DFT results

At the r2SCAN shifted to the HSE06 gap level, MgP$_{2}$ in #14 shows a long-wavelength index of refraction of 2.60, an ε$_{∞}$ of 6.75, a RI at 589 nm of 2.74, a long-wavelength refractive-index anisotropy of 0.109, a Δn at 589 nm of 0.106 and a direct absorption edge (α = 1 μm⁻¹) of 1.60 eV.
At the r2SCAN+rVV10 shifted to the HSE06 gap level, C14H10IN in Cc shows a long-wavelength index of refraction of 1.88, an ε$_{∞}$ of 3.52, a RI at 589 nm of 1.94, a long-wavelength refractive-index anisotropy of 0.230, a Δn at 589 nm of 0.273 and a V$_{d}$ of 17.
At the r2SCAN shifted to the HSE06 gap level, YLaS$_{3}$ in #62 shows a long-wavelength index of refraction of 2.59, an ε$_{∞}$ of 6.73, a RI at 589 nm of 2.81, a long-wavelength refractive-index anisotropy of 0.039, a Δn at 589 nm of 0.054 and a direct absorption edge (α = 1 μm⁻¹) of 2.46 eV.
At the r2SCAN+U shifted to the HSE06 gap level, Ni$_{2}$MnTi$_{3}$P$_{6}$O$_{24}$ in #146 shows a long-wavelength index of refraction of 1.85, an ε$_{∞}$ of 3.43, a RI at 589 nm of 1.93, a long-wavelength refractive-index anisotropy of 0.015, a Δn at 589 nm of 0.010 and a direct absorption edge (α = 1 μm⁻¹) of 2.30 eV.
According to r2SCAN shifted to the HSE06 gap, V$_{8}$BaO$_{21}$ in #2 has a long-wavelength index of refraction of 2.24, an ε$_{∞}$ of 5.03, a RI at 589 nm of 2.37, a long-wavelength refractive-index anisotropy of 0.107, a Δn at 589 nm of 0.160 and a direct absorption edge (α = 1 μm⁻¹) of 2.95 eV.
According to r2SCAN shifted to the HSE06 gap, AgBSe$_{2}$ in #4 has a long-wavelength index of refraction of 2.59, an ε$_{∞}$ of 6.72, a RI at 589 nm of 3.08, a long-wavelength refractive-index anisotropy of 0.459, a Δn at 589 nm of 0.908 and a direct absorption edge (α = 1 μm⁻¹) of 1.98 eV.
According to r2SCAN+rVV10 shifted to the HSE06 gap, AgCm2Cl8 in C2/m has a long-wavelength index of refraction of 2.25, an ε$_{∞}$ of 5.06, a RI at 589 nm of 2.20, a long-wavelength refractive-index anisotropy of 0.524, a Δn at 589 nm of 0.673 and a direct absorption edge (α = 1 μm⁻¹) of 1.63 eV.
According to r2SCAN+rVV10 shifted to the HSE06 gap, C$_{9}$H$_{10}$N$_{2}$O$_{4}$ in #2 has a long-wavelength index of refraction of 1.87, an ε$_{∞}$ of 3.49, a RI at 589 nm of 1.98, a long-wavelength refractive-index anisotropy of 0.604, a Δn at 589 nm of 0.735 and a V$_{d}$ of 7.8.
At the r2SCAN shifted to the HSE06 gap level, Ge$_{2}$ON$_{2}$ in #36 shows a long-wavelength index of refraction of 1.94, an ε$_{∞}$ of 3.78, a RI at 589 nm of 1.98, a long-wavelength refractive-index anisotropy of 0.089, a Δn at 589 nm of 0.092 and a V$_{d}$ of 37. Measurements on Ge2ON2 (phase not stated) find a refractive index of 1.8 (film, GeO2 layer nitrided by long ammonia anneal).
According to r2SCAN shifted to the HSE06 gap, HfTmF$_{7}$ in #4 has a long-wavelength index of refraction of 1.47, an ε$_{∞}$ of 2.17, a RI at 589 nm of 1.48, a long-wavelength refractive-index anisotropy of 0.013, a Δn at 589 nm of 0.014 and a V$_{d}$ of 96.
According to r2SCAN shifted to the HSE06 gap, NpRb$_{2}$CsF$_{8}$ in #119 has a long-wavelength index of refraction of 1.51, an ε$_{∞}$ of 2.27, a RI at 589 nm of 1.52, a long-wavelength refractive-index anisotropy of 0.003, a Δn at 589 nm of 0.004 and a V$_{d}$ of 50.
According to r2SCAN+rVV10 shifted to the HSE06 gap, HgAs$_{2}$S$_{4}$ in #12 has a long-wavelength index of refraction of 3.27, an ε$_{∞}$ of 10.7, a RI at 589 nm of 3.85, a long-wavelength refractive-index anisotropy of 0.544, a Δn at 589 nm of 0.914 and a direct absorption edge (α = 1 μm⁻¹) of 2.36 eV.
According to r2SCAN shifted to the HSE06 gap, SnAcKO$_{4}$ in #107 has a long-wavelength index of refraction of 1.91, an ε$_{∞}$ of 3.64, a RI at 589 nm of 1.94, a long-wavelength refractive-index anisotropy of 0.030, a Δn at 589 nm of 0.032 and a V$_{d}$ of 39.
According to r2SCAN+rVV10 shifted to the HSE06 gap, AlPbCl$_{5}$ in #15 has a long-wavelength index of refraction of 1.78, an ε$_{∞}$ of 3.18, a RI at 589 nm of 1.83, a long-wavelength refractive-index anisotropy of 0.112, a Δn at 589 nm of 0.138 and a V$_{d}$ of 22.
According to r2SCAN shifted to the HSE06 gap, Cd2OTe in I-42d has a long-wavelength index of refraction of 2.86, an ε$_{∞}$ of 8.16, a RI at 589 nm of 2.89, a long-wavelength refractive-index anisotropy of 0.199, a Δn at 589 nm of 0.289 and a direct absorption edge (α = 1 μm⁻¹) of 0.64 eV.
According to r2SCAN shifted to the HSE06 gap, SrHfSiO5 in C2/c has a long-wavelength index of refraction of 1.78, an ε$_{∞}$ of 3.18, a RI at 589 nm of 1.80, a long-wavelength refractive-index anisotropy of 0.061, a Δn at 589 nm of 0.065 and a V$_{d}$ of 55.